Computed values

With r2SCAN, we obtain for a TiAl/O-terminated diamond(111) Schottky contact a specific interfacial energy of -6.20 J m⁻².
With r2SCAN+rVV10, we obtain for a film of TiAl(101) on AlN(11−20) an equilibrium interface separation deq of 2.16 Å.
With r2SCAN+rVV10 with HSE06 band edges, we obtain for cubic VH2(110)/tetragonal BaHfN2(001) (remark: this method failed a lab check: a barrier's change between two metals on one substrate) a φBn of 0.18 eV and a φBp of 1.96 eV.
With r2SCAN+rVV10, we obtain for R32 Ga7Te10(01-12) on F-43m ZnSe(110) a separation work of 0.32 J m⁻², a smallest cross-interface atomic separation of 2.57 Å and an interfacial dipole shift of -0.07 eV.
Calculations on a Hf2Pd/4H-SiC(0001) Schottky contact with r2SCAN yield a specific interfacial energy of 1.26 J m⁻².
Calculations on a-Lu2O3/Si(100) with r2SCAN with dielectric-dependent hybrid r2SCAN band edges (remark: a learned potential made the glass; this method failed its lab check) yield a VBO (barrier for holes from Si into Lu2O3) of 2.89 eV and an Ec(Lu2O3) − Ev(Si) of 2.88 eV. When the interface of Si with Lu2O3 (amorphous) is measured, the valence band offset is 2.6 eV (Si's edge is the higher, film, about 1 nm interfacial silicon oxide, internal photoemission).
With r2SCAN+rVV10 with HSE06 band edges, we obtain for B2 NdZn(100)/orthorhombic perovskite YScO3(100) (remark: this method failed a lab check: a barrier's change between two metals on one substrate; 4f levels left out) a φBn of 1.56 eV and a φBp of 4.74 eV.
With HSE06 + spin-orbit coupling, we obtain for CdS/In0.5Ga0.5As on InP(110) a valence band offset Ev(CdS) − Ev(In0.5Ga0.5As) of -1.390 eV, a calculated bandgap of CdS of 2.087 eV and a calculated bandgap of In0.5Ga0.5As of 0.644 eV.
With r2SCAN+rVV10, we obtain for cubic LuPd(110)/orthorhombic SrN6(011) (remark: this method failed a lab check: work of separation) a separation work of 0.98 J m⁻².
With HSE06 + spin-orbit coupling, we obtain for the Ga0.25In0.75As/AlSb0.375As0.625 heterojunction grown on InP(001) a conduction band offset Ec(AlAs0.625Sb0.375) − Ec(In0.75Ga0.25As) of 0.937 eV, a valence band offset Ev(In0.75Ga0.25As) − Ev(AlAs0.625Sb0.375) of 0.137 eV, a calculated bandgap of Ga0.25In0.75As of 0.448 eV and a calculated bandgap of AlSb0.375As0.625 of 1.523 eV.
Calculations on a GdSi/Si(110) Schottky contact, with segregated Zn with r2SCAN yield a specific interfacial energy of 0.85 J m⁻².
With r2SCAN+rVV10 with HSE06 band edges, we obtain for a film of La(001) on CaF2(111) a φBn of 1.99 eV.